Q: What does r2SCAN+rVV10 give for the reaction BuSH → SBu* + H* (by S-H scission; BuSH = butanethiol) on aminated monoclinic HfO2(001), with 3.8 bridging NH2 and 3.8 bridging OH per nm² (1.06 nm² cell) (remark: not checked against measurements; the slab has a lower form)?
A: The reaction energy (from the separated reactants to the adsorbed products, with the surface annealed) is -0.81 eV.

Task: estimate the r2SCAN+rVV10//rev-vdW-DF2 result for HCN* → CH* + N* on the Al-terminated θ-CuAl$_{2}$(001) surface (remark: not checked against measurements; the surface itself rearranges).
Answer: reaction energy (each species adsorbed separately) -1.69 eV

Task: estimate the rev-vdW-DF2//r2SCAN+rVV10 result for the reaction Al(iBu)3 → AlC4H9* + C4H9* + C4H9* (in which further bonds part too; Al(iBu)3 = triisobutylaluminium) on clean Ru(0001) surface (1.57 nm² cell) (remark: not checked against measurements; other bonds change too).
Answer: reaction energy (from the separated reactants to the adsorbed products, with the surface annealed) -3.48 eV

Q: What does optB88-vdW//r2SCAN+rVV10 give for the reaction [C6H6N]* + MoO2Cl2 → Cl* + [C6H6N]MoO2Cl at a full inhibitor layer of aniline (bound by aniline → C6H6N* + ½ H2; 4.5 per nm²) on clean (100)-oriented TiN surface (1.78 nm² cell) (remark: not checked against measurements; in the adsorbed product the ligand only bridges to the surface)?
A: The reaction energy (from the separated reactants to the adsorbed products) is -1.43 eV.

Q: What does RPBE//rev-vdW-DF2 give for the H-transfer step from adsorbed CH3CH2C(O)CHCCHC to the Ir(211) surface, CH3CH2C(O)CHCCHC* → CH3CH2C(O)CHCCC* + H* (remark: not checked against measurements)?
A: The reaction energy (each species adsorbed separately) is 0.02 eV.

Q: What does r2SCAN+rVV10 give for the reaction CoCp(CO)2 → Co(C5H5)(CO)* + CO (CoCp(CO)2 = dicarbonyl(cyclopentadienyl)cobalt) on methyl-terminated amorphous SiO$_{2}$ with residual OH (2.8 Si-CH$_{3}$ and 1.4 OH per nm²), a model of SiOCH (1.45 nm² cell) (remark: not checked against measurements; one patch of a glass that a learned potential made; the slab may have a lower form)?
A: The reaction energy (from the separated reactants to the adsorbed products) is 1.20 eV, the reaction energy (from the separated reactants to the separated products) is 1.65 eV and the desorption energy of the gaseous product is 0.44 eV.

Q: What does optB88-vdW//rev-vdW-DF2 give for Rh–F bond scission in RhF* to give Rh* and F* on I-modified Rh(111) (4.0 I adatoms per nm²) (1.01 nm² cell) (remark: this method puts whole depositions too far uphill)?
A: The reaction energy (each species adsorbed separately) is 0.15 eV.

Task: estimate the r2SCAN+rVV10//rev-vdW-DF2 result for the reaction Ta(CH3)Br4* → TaBr4* + CH3* on Al-terminated Al3Ta(110) (remark: this method puts whole depositions too far uphill).
Answer: reaction energy (each species adsorbed separately) -0.73 eV

Task: estimate the RPBE//rev-vdW-DF2 result for CO$_{2}$ dissociation to CO + O on Mo(110) with 10.7 preadsorbed CO per nm² (1.12 nm² cell) (remark: not checked against measurements).
Answer: reaction energy (each species adsorbed separately) 0.34 eV

Q: What does r2SCAN+rVV10//rev-vdW-DF2 give for the PtSi(011) surface step from PtF6* + SiI3* to PtF5* + SiFI3* (terminating layer Si, crystal axes b < a < c) (remark: this method puts whole depositions too far uphill; a pose with a barely broken bond is lower)?
A: The reaction energy (each species adsorbed separately) is -0.89 eV.

Q: What does rev-vdW-DF2 give for the surface reaction cyclo[CH(SiH$_{3}$)CHCHCHCH](ads) → Cp(ads) + SiH$_{3}$(ads) on Si-terminated C49-TiSi$_{2}$(021) (a < c < b setting) (remark: not checked against measurements)?
A: The reaction energy (each species adsorbed separately) is 0.06 eV.

Q: What does optB88-vdW//r2SCAN+rVV10 give for the reaction O-H* + WF6 → O-WF5* + HF at a full inhibitor layer of acetic acid (bound by AcOH + OH* → C2H3O2* + H2O; 5.4 per nm²) on amorphous Al$_{2}$O$_{3}$ with 7.2×10¹⁴ OH/cm² (1.11 nm² cell) (remark: not checked against measurements; one patch of a glass that a learned potential made; the reference layer relaxed to a lower form; the slab has a lower form)?
A: The reaction energy (from the separated reactants to the separated products) is 1.20 eV.

Task: estimate the r2SCAN+rVV10 result for the etch step (*Si)2(*SiF)SiF → (*Si)2SiF2 + *Si (F moving from its neighbour; once the site has reacted with 1 F2) on clean p(2×2)-reconstructed Si(100) surface with buckled dimers (1.18 nm² cell) (remark: not checked against measurements; other bonds change too).
Answer: reaction energy (to the product, at the best site found) 1.46 eV

Q: What does r2SCAN+rVV10//rev-vdW-DF2 give for the reaction Al(CH3CH(CH2)CH3)* → Al* + CH3CH(CH2)CH3* on Al-terminated γ-TiAl(110) (remark: this method puts whole depositions too far uphill; the slab's lower magnetic state isn't used)?
A: The reaction energy (each species adsorbed separately) is 1.28 eV.

Task: estimate the rev-vdW-DF2 result for the surface reaction CH$_{2}$NH(ads) → CHNH(ads) + H(ads) on ScSi(010) with mixed Sc/Si termination (c < a < b) (remark: not checked against measurements).
Answer: reaction energy (each species adsorbed separately) -0.02 eV

Q: What does rev-vdW-DF2 give for the reaction CHNH2* → CHNH* + H* on Ru/Si-terminated CsCl-type RuSi(110) (remark: not checked against measurements)?
A: The reaction energy (each species adsorbed separately) is 0.13 eV.

Q: What does rev-vdW-DF2 give for cleavage of fluorine from surface-bound SiClF, with SiCl and F both staying adsorbed, on NiSi$_{2}$(111) terminated by silicon (remark: not checked against measurements)?
A: The reaction energy (each species adsorbed separately) is -0.16 eV.

Q: What does PBE0-D3(BJ) on r2SCAN+rVV10 geometries give for the reaction Si-O + HCl → Si-Cl + H-O of one molecule with one Si-O bond in organosilicate glass (SiCOH) with 25% of the bridging O atoms replaced by CH$_{2}$ (Si$_{32}$C$_{16}$O$_{48}$H$_{32}$ supercell) (at one 1.63 Å bond picked for a low transition state, with the attacked Si bonded to 2 O and 2 C, and the leaving O to 2 Si at an angle of 134° to the bond) (remark: the same calculation in r2SCAN+rVV10 missed its lab check on reaction energies; the glass is a bond-switching model; the attacked bond doesn't fully break)?
A: The reaction energy (from the free gas and the empty glass, negative if favourable) is 0.59 eV.

Task: estimate the rev-vdW-DF2 on r2SCAN+rVV10 geometries result for the reaction Si-O + HF → Si-F + H-O of one molecule with one Si-O bond in phosphosilicate glass with one P to eight Si (modelled as Si32P4O74) (lowest found in a search over such bonds) (remark: the same calculation in r2SCAN+rVV10 missed its lab check on reaction energies; the glass is a bond-switching model).
Answer: reaction energy (from the free gas and the empty glass, negative if favourable) -0.64 eV

Q: What does optB88-vdW//r2SCAN+rVV10 give for the reaction BuCHCH2 → C6H11* + H* (by C-H scission; BuCHCH2 = 1-hexene) on clean W(110) surface (1.13 nm² cell) (remark: not checked against measurements)?
A: The reaction energy (from the separated reactants to the adsorbed products) is -2.20 eV.

Task: estimate the rev-vdW-DF2//r2SCAN+rVV10 result for the reaction [C3H6Cl2Si]H* + RuO4 → [C3H6Cl2Si]ORuO2(OH)* at a full inhibitor layer of trichloro(propyl)silane (bound by Si(nPr)Cl3 → SiC3H7Cl2* + Cl*; 2.0 per nm²) on clean Cu(111) surface (1.48 nm² cell) (remark: not checked against measurements).
Answer: reaction energy (from the separated reactants to the adsorbed products) -0.54 eV

Task: estimate the optB88-vdW//rev-vdW-DF2 result for the reaction Rh(acac)(CO)2* → Rh(acac)(CO)* + CO* on Al/Rh-terminated RhAl(110) (acac: acetylacetonate) (remark: this method puts whole depositions too far uphill).
Answer: reaction energy (each species adsorbed separately) -0.70 eV

Task: estimate the HSE06-D3(BJ)//r2SCAN+rVV10 result for the etch step F2(g) → F (on a further Ge) + F (on the site's own Ge), with none of the surface's bonds parted (the first reaction of F2 near the Ge-Ge back bond of (*Ge)2GeF2; once the site has reacted with 1 HF) on Ge(100)-2×1 with the dangling bond of every dimer atom saturated by one H (1.28 nm² cell) (remark: not checked against measurements; its electronic state is in doubt).
Answer: reaction energy (from the separated reactants to the product) -3.79 eV

Task: estimate the rev-vdW-DF2//r2SCAN+rVV10 result for the etch step (*N)2SiF2 + H(g) → (*N)SiHF2 + *N• (H• breaking the Si-N back bond, from the Si side; once the site has reacted with 1 HF; the site also has a dative bond to *NH2) on β-Si$_{3}$N$_{4}$(0001) terminated with 6.0 NH$_{2}$/nm² and 6.0 NH/nm² (1.50 nm² cell) (remark: not checked against measurements; other bonds change too).
Answer: reaction energy (from the separated reactants to the product, at the best site found) -0.07 eV

Task: estimate the rev-vdW-DF2//r2SCAN+rVV10 result for the reaction OH* + aniline → NHPh* + H2O on OH-functionalized 4H-SiC(0001) with one group on each top-layer Si atom (0.98 nm² cell) (remark: not checked against measurements; on the hexagonally stacked one of this polytype's two terraces).
Answer: reaction energy (from the separated reactants to the adsorbed products) 0.72 eV, reaction energy (from the separated reactants to the separated products) 1.27 eV, reaction energy (from the separated reactants to the separated products, with the surface annealed) 1.17 eV and desorption energy of the gaseous product 0.54 eV

Q: What does r2SCAN+rVV10//rev-vdW-DF2 give for cleavage of hydrogen from surface-bound CH$_{2}$CHC, with CHCHC and H both staying adsorbed, on TaSi$_{2}$(10-12) terminated by silicon (remark: not checked against measurements; the surface itself rearranges)?
A: The reaction energy (each species adsorbed separately) is -0.39 eV.

Task: estimate the r2SCAN on r2SCAN+rVV10 geometries result for the reaction Si-CH3 + CH3OH → Si-OCH3 + CH4 of one molecule with one Si-CH3 bond in methyl-terminated OSG (SiCOH) with Me/Si ≈ 0.67 (Si$_{27}$C$_{18}$O$_{45}$H$_{54}$ cell) (at one 1.85 Å bond picked as typical, with the attacked Si bonded to 3 O and 1 C, and the leaving C to 3 H and 1 Si at angles of 111°, 111° and 111° to the bond) (remark: the same calculation in r2SCAN+rVV10 missed its lab check on reaction energies; the glass is a bond-switching model).
Answer: reaction energy (from the free gas and the empty glass, with the by-product removed to the gas, negative if favourable) -1.21 eV

Q: What does r2SCAN+rVV10//rev-vdW-DF2 give for the reaction NO* → N* + O* on Si-terminated NbSi2(10-12) (remark: not checked against measurements; the surface itself rearranges)?
A: The reaction energy (each species adsorbed separately) is -3.38 eV.

Task: estimate the r2SCAN+rVV10 result for the reaction Si (adatom) + In (top layer) → Si (top layer) + In (adatom) (an adatom's exchange into the top layer) on bare InN(11-20) surface (1.40 nm² cell) (remark: not checked against measurements).
Answer: reaction energy -2.42 eV and reaction energy (to the product, at the best site found) -3.18 eV

Task: estimate the rev-vdW-DF2 result for the CH$_{3}$C(CH$_{2}$)N + O → CH$_{3}$C(CH)N + OH reaction with all species adsorbed on Ni(111) (remark: not checked against measurements).
Answer: reaction energy (each species adsorbed separately) 0.19 eV

Task: estimate the r2SCAN+rVV10//rev-vdW-DF2 result for CH$_{3}$N(CH)CHCN(CH$_{2}$)CH$_{3}$* dissociation to CH$_{3}$N(C)CHCN(CH$_{2}$)CH$_{3}$* + H* at the (0001) surface of cobalt (remark: not checked against measurements; its magnetic state may differ from rev-vdW-DF2's).
Answer: reaction energy (each species adsorbed separately) -0.22 eV

Q: What does optB88-vdW//rev-vdW-DF2 give for the surface reaction SiHCH$_{3}$* → CH$_{3}$* + SiH* on the Si termination of TiSi(210) indexed with b < c < a (remark: not checked against measurements)?
A: The reaction energy (each species adsorbed separately) is 0.73 eV.